Calculated properties

Within r²SCAN+rVV10, a free-standing (010) film of 4 cation layers cut from polar orthorhombic (Pca21) Hf0.5Zr0.5O2 (polar axis c, Hf and Zr in alternate planes, with 2 H2O taken up on each face per 27 Å² cell) (remark: not checked against measurements) is found to have a relative change in interlayer spacing from the bulk value for cation layers 1 and 2 (layer 1 at the surface, mean of the two faces) of -1.4 % and a relative change in interlayer spacing from the bulk value for cation layers 2 and 3 (layer 1 at the surface, mean of the two faces) of 0.0 %. a free-standing (001) film of 6 cation layers cut from polar orthorhombic (Pca21) HfO2 (polar axis c, with 3 H2O taken up on each face per 26 Å² cell, faces named by its polarization as cut) was studied in r²SCAN+rVV10 (remark: not checked against measurements; the film left that phase as it relaxed, and what it became depends on the search), where its cation interlayer relaxation Δd_1,2 vs. bulk (counted from the P+ surface) equals -8.9 %, its cation interlayer relaxation Δd_2,3 vs. bulk (counted from the P+ surface) equals 11.9 %, its cation interlayer relaxation Δd_3,4 vs. bulk (counted from the P+ surface) equals -8.8 %, its cation interlayer relaxation Δd_4,5 vs. bulk (counted from the P+ surface) equals 12.0 % and its cation interlayer relaxation Δd_5,6 vs. bulk (counted from the P+ surface) equals -8.4 %. Within r²SCAN+rVV10, a free-standing (-111) film of 5 cation layers cut from monoclinic (P21/c) ZrO2 (with 4 × (O replaced by NH) on each face per 44 Å² cell) (remark: not checked against measurements) is found to have a relative change in interlayer spacing from the bulk value for cation layers 1 and 2 (layer 1 at the surface, mean of the two faces) of -0.6 % and a relative change in interlayer spacing from the bulk value for cation layers 2 and 3 (layer 1 at the surface, mean of the two faces) of 0.6 %.